{"formula": "C4Cl2F6Te", "sg": "C2/c", "xc": "rVV10", "E_f [eV per atom]": -0.87}
{"formula": "Re2S2TeSe", "sg": "Imm2", "xc": "HSE06", "remark": "doubtful: it includes the strain energy of another functional's geometry", "E_f [eV per atom]": -0.49}
{"formula": "PbMgSSe", "sg": "Cm", "xc": "r²SCAN", "remark": "doubtful: it includes the strain energy of another functional's geometry", "E_f [eV per atom]": -1.03}
{"formula": "Li3Zn", "sg": "Fm-3m", "xc": "HSE06", "remark": "doubtful: it includes the strain energy of another functional's geometry", "E_f [eV per atom]": -0.08}
{"formula": "Hf2TaNbS8", "sg": "P3m1", "xc": "vdW-DF2", "E_f [eV per atom]": -1.45}
{"formula": "Nb2MoAl", "sg": "Pm-3m", "xc": "PET-MAD-S 1.6 (machine-learned potential)", "E_f [eV per atom]": -0.19}
{"formula": "Hf2V2C3N", "sg": "R-3m", "xc": "vdW-DF2", "E_f [eV per atom]": -0.88}
{"formula": "ZrSO", "sg": "Pnma", "xc": "HSE06+D3(BJ)", "E_f [eV per atom]": -2.69}
{"formula": "BeCu2SnTe4", "sg": "I-4", "xc": "PET-MAD-S 1.6 (machine-learned potential)", "E_f [eV per atom]": -0.25}
{"formula": "Mg2ScPd9", "sg": "R-3m", "xc": "MS1", "remark": "doubtful: it includes the strain energy of another functional's geometry", "E_f [eV per atom]": -0.44}
{"formula": "PtPdSb4", "sg": "Fd-3m", "xc": "r²SCAN", "E_f [eV per atom]": -0.24}
{"formula": "Ti3CoS6", "sg": "R3", "case": "R3 order with 55% unlike pairs", "xc": "r²SCAN", "E_f [eV per atom]": -1.34}
{"formula": "Ba4YSbS8", "sg": "Cmmm", "xc": "vdW-DF-C09", "remark": "doubtful: it includes the strain energy of another functional's geometry", "E_f [eV per atom]": -1.85}
{"formula": "AgIn3As2Te2", "sg": "P-4m2", "xc": "optPBE-vdW", "E_f [eV per atom]": -0.23}
{"formula": "vanadium(IV) oxide(R)", "xc": "TPSS", "remark": "doubtful: it includes the strain energy of another functional's geometry", "E_f [eV per atom]": -2.36, "measured": "formation enthalpy = -713 kJ/mol (tetragonal)"}
{"formula": "Ti8NiHg3", "sg": "P4/mmm", "xc": "PET-OMat-S (machine-learned potential)", "E_f [eV per atom]": -0.14}